RPBE predicts that the antiphase boundary on (1 1 0) with displacement vector 1/2[1 -1 0] in L12 Al3Lu (remark: not checked against measurements) has an APB energy of 0.546 J/m².

r2SCAN + T-matrix and Boltzmann transport predicts that Au on Al's site in wurtzite AlN [P63mc] (charge -2, no free-carrier scattering, 1e20 defects/cm³, averaged over directions) (remark: this method missed its lab check on dopants that give free carriers; may not be converged in the phonon mesh; rough, as an atom is too loosely held to be harmonic) has a phonon thermal conductivity at room temperature with the defect's mass mismatch but unchanged force constants of 120 W/m-K.

rev-vdW-DF2//r2SCAN+rVV10 gives the reaction OH* + BuSH → SBu* + H2O (BuSH = butanethiol) on model native oxide of Cu: Cu$_{2}$O(100), bridging OH coverage 5.6 per nm² (cell footprint 1.43 nm²) (remark: r2SCAN+rVV10 missed its lab check on barriers) an activation barrier from the adsorbed state of 0.56 eV and an energy of the transition state with respect to the separated reactants of -0.10 eV.

PBEsol + Boltzmann transport with a constant mean free path predicts that Cu$_{2}$As [P4/nmm] (geometry optimized at the r²SCAN level) (remark: not checked against measurements) has an orbital MR (B ⊥ I, Bλ = 100 T nm, three-axis average) of 1.0 %, an orbital MR (B ⊥ I, Bλ = 1000 T nm, three-axis average) of 31 %, a relative resistivity change from orbital motion in a longitudinal magnetic field, averaged over three axes at Bℓ = 100 T nm of 0.52 % and a relative resistivity change from orbital motion in a longitudinal magnetic field, averaged over three axes at Bℓ = 1000 T nm of 14 %.